| Formula | Space group | System | Method | Density of states within about 0.4 eV of the Fermi level [states/eV per atom] |
|---|---|---|---|---|
| AuSe6Br2 | P-1 | Te substituting for Br, 1 in 6 | r2SCAN+D3(BJ) | 0.251 |
| ZnAgPdCa | R3m | Pt substituting for Pd, substituted fraction x = 1/8 | TM | 0.409 |